Simulation summary

r2SCAN+rVV10 run on Al(111) slab, initially bare, with F surface coverage of 21.8 atoms per square nanometre, lateral cell area of 0.83 nm² (remark: a rebuilt layer, which a real surface needn't reach; from a provisional projection) finished: mean F-Al ICOHP for added F bonded to 2 Al = -4.99 eV, mean F-Al bond order (ICOBI) for added F bonded to 2 Al = 0.37
r2SCAN+rVV10 run on initially bare α-Al2O3(0001), after adsorbing 10.2 HF per nm², 1.37 nm² cell (remark: a rebuilt layer, which a real surface needn't reach; from a provisional projection) finished: mean F-Al ICOHP for added F bonded to 2 Al = -4.97 eV, mean F-Al bond order (ICOBI) for added F bonded to 2 Al = 0.35
r2SCAN+rVV10 run on initially bare AlN(10-10), after adsorbing 13.0 F per nm², 0.93 nm² cell (remark: a rebuilt layer, which a real surface needn't reach; from a provisional projection; not fully relaxed) finished: mean F-Al ICOHP for added F bonded to 2 Al = -5.10 eV, mean F-Al bond order (ICOBI) for added F bonded to 2 Al = 0.38
r2SCAN+rVV10 run on F-covered NiAl(110) at a coverage of 17.3 F atoms/nm², starting from the clean surface, lateral cell area of 0.92 nm² (remark: a rebuilt layer, which a real surface needn't reach; from a provisional projection) finished: mean F-Al ICOHP for added F bonded to 2 Al = -4.79 eV, mean F-Al bond order (ICOBI) for added F bonded to 2 Al = 0.36